Simulation summary

| Compound | Case | Method | Remark | Result |
|---|---|---|---|---|
| amorphous 5:1:3 indium-gallium-zinc oxide | O atom (neighbours Ga at 1.90 Å (which has 4 O), Zn at 1.91 Å (4 O), In at 2.13 Å (6 O), Ga at 2.25 Å (5 O)), sample 6, generated by quenching, no defect introduced | r2SCAN | not checked against measurements; a learned potential made the glass | initial-state O 1s binding-energy shift (relative to its element's mean in the defect-free film) -0.16 eV |
| W₄₈B₁₂N₄₀ in the amorphous state | melt-and-quench method | r2SCAN on PBEsol geometries | some light atoms bonded to each other; not fully relaxed; a learned potential made the glass | density of states at the Fermi level 0.33 states/(eV atom) |
| gaseous TiCp2Me2 | name: bis(cyclopentadienyl)dimethyltitanium | G0W0@ωB97X-D3(BJ)//ωB97X-D3(BJ) | not checked against measurements | binding energy of occupied level 1 (counted from the highest, with levels of like energy grouped) 8.3 eV; binding energy of occupied level 2 (counted from the highest, with levels of like energy grouped) 8.8 eV; binding energy of occupied level 3 (counted from the highest, with levels of like energy grouped) 9.4 eV; binding energy of occupied level 4 (counted from the highest, with levels of like energy grouped) 12.5 eV; binding energy of occupied level 5 (counted from the highest, with levels of like energy grouped) 13.0 eV; binding energy of occupied level 6 (counted from the highest, with levels of like energy grouped) 13.2 eV |
| aminated monoclinic HfO2(001), with 3.8 bridging NH2 and 3.8 bridging OH per nm² | reaction N-H* + ZnEt2 → N-ZnEt* + C2H6 (first ligand exchange), 1.06 nm² supercell | HSE06-D3(BJ)//r2SCAN+rVV10 | - | lowest unoccupied level of the slab (after the step, with any gaseous product gone, relative to vacuum) -1.66 eV |
| β-Si₃N₄(101̄0) with 4.5 NH₂ and 4.5 NH per nm², after replacing 3.0 NH₂ per nm² by F | reaction NH2(surface) + 1/2 F2(g) → F(surface) + 1/2 N2(g) + H2(g), 1.32 nm² surface cell | rev-vdW-DF2//r2SCAN+rVV10 | not checked against measurements | mean reaction energy (from zero up to this coverage) -2.87 eV |
| Zn GB diffusion in fcc Rh (along the Σ3(111)[11̄0] STGB) | - | r2SCAN | this method missed its lab check | migration barrier of the pair of substitutional Zn and a vacancy on Rh sites (along [1-10]) 1.62 eV; migration barrier of the pair of substitutional Zn and a vacancy on Rh sites (along [11-2]) 1.62 eV |
| rutile GeO₂ | N-for-O substitution adjacent to H at an interstitial site, charge 0, Cs symmetry, local vibrational mode: the 2nd highest of 3, a bend or wag of H across its bond to N | r2SCAN | - | share of the mode's kinetic energy (on the defect's H) 0.96; share of the mode's kinetic energy (on the defect's N) 0.03; angle of the motion from the c axis (for the defect's H) 90 degrees |
| diamond-cubic Ge | Pt at an interstitial site, neutral defects at 1e20 cm⁻³ | HSE06 (partly with r2SCAN force constants) + T-matrix and Boltzmann transport | the same calculation in r2SCAN missed its lab check; from a small supercell, whose images affect the defect strongly; rough, as an atom is too loosely held to be harmonic | lattice thermal conductivity at 300 K (free paths limited by boundaries to 20 nm) 6.31 W/(m K); lattice thermal conductivity at 300 K (free paths limited by boundaries to 100 nm) 11.0 W/(m K); lattice thermal conductivity at 300 K (free paths limited by boundaries to 1000 nm) 16.2 W/(m K) |
| amorphous 3:1:1 indium-gallium-zinc oxide | O atom (neighbours Zn at 1.84 Å (which has 4 O), In at 2.01 Å (5 O), In at 2.06 Å (5 O); 2.86 Å from the defect) at an O vacancy holding one H (charge +1; as H on metal; the missing O was bonded to 2 In, 1 Ga and 1 Zn; nearest metals Ga at 1.8 Å, Zn at 2.3 Å, In at 2.6 Å, In at 2.9 Å and In at 3.1 Å) | LAK on r2SCAN geometries | such values missed their lab check; a learned potential made the glass | quadrupole coupling C_Q of ¹⁷O 3.57 MHz; field-gradient asymmetry η 0.47 |
| amorphous 3:2:1 indium-gallium-zinc oxide | In atom (neighbours O at 2.16, 2.20, 2.23, 2.27 and 2.29 Å; H at 1.84 Å; nearest metal Ga at 3.13 Å; 1.84 Å from the defect) at interstitial H (charge -1; as H on metal; nearest metals In at 1.8 Å, In at 1.9 Å, Ga at 2.9 Å, Ga at 3.0 Å and Ga at 3.1 Å) | HSE06 ΔSCF on r2SCAN geometries | not checked against measurements; a learned potential made the glass; usually not the lowest form at this charge; includes a lasting rearrangement of the glass; without the cell's charged background, about 0.2 eV higher per unit of positive charge | core-level In 3d binding-energy shift (relative to its element's mean in the defect-free film) 0.25 eV |
| In_Mo defect at a depth of 0.1 Å in Mo/Si-terminated tetragonal MoSi₂(110) | indium relaxes away from the ideal site | BEEF-vdW on rescaled rev-vdW-DF2 geometries | the same calculation in rev-vdW-DF2 missed its lab check on pure metals | substitution energy (In taken from gaseous InH3 minus 3/2 H2, Mo returned to solid Mo) -0.51 eV; segregation energy (from the like site 4.6 Å deep, negative if this site is favored) -3.76 eV |
| Sb_Ni in NiSi(010) (Ni/Si-terminated, site depth 0.1 Å) | cell edges b₀ < a₀ < c₀, Sb sits off the site in the optimized structure | RPBE on rescaled rev-vdW-DF2 geometries | the same calculation in rev-vdW-DF2 missed its lab check on pure metals | substitution energy (Sb taken from gaseous SbH3 minus 3/2 H2, Ni returned to ferromagnetic solid Ni) -0.73 eV; segregation energy (from the like site 5.0 Å deep, negative if this site is favored) -4.11 eV |
| additional titanium atom in the amorphous ZrB₂ matrix | initial guess: largest voids, structure relaxed, mean across sites | r2SCAN | this method missed its lab check; a learned potential made the glass; some hops end in hardly any well; single hops understate the barrier to diffusion | barrier of the easiest single hop 2.34 eV; solution energy at the easiest hop's saddle (against bulk Ti) 2.33 eV |
| AlH₂(N(CH₃)₃)* → AlH(N(CH₃)₃)* + H* on Al/Ru-terminated RuAl(110) | - | harmonic transition-state theory on optB88-vdW//rev-vdW-DF2 | the same calculation in rev-vdW-DF2 missed its lab check on barriers | log10 of the forward rate constant in s⁻¹ (200 °C) 13.0; log10 of the forward rate constant in s⁻¹ (300 °C) 13.1; log10 of the forward rate constant in s⁻¹ (400 °C) 13.1; log10 of the backward rate constant in s⁻¹ (300 °C, per site at unit coverages) 12.8 |
| wurtzite GaN | Ge-for-Ga substitution adjacent to a Li-for-Ga substitution, charge +1, spin 1, about C1 symmetry, nucleus: Ga with 4 N at 1.92 to 1.95 Å, 3.88 Å from the atom with the most spin | PBEsol on HSE06 geometries | the isotropic part lacks core polarization | isotropic ⁶⁹Ga hyperfine coupling a -36.2 MHz; axial ⁶⁹Ga hyperfine coupling b (A∥ = a + 2b) 1.07 MHz |
| diamond cubic Si | substitutional S atom adjacent to a substitutional Zn atom, charge +1, spin 1/2, about Cs symmetry, nucleus: Zn with 3 Si at 2.34 to 2.41 Å and 1 S at 2.59 Å, part of the defect, 2.41 Å from the atom with the most spin | DD-PBE0 on HSE06 geometries | probably depends on the cell's size; the isotropic part lacks core polarization | isotropic ⁶⁷Zn hyperfine coupling a -14.5 MHz; axial ⁶⁷Zn hyperfine coupling b (A∥ = a + 2b) 8.24 MHz |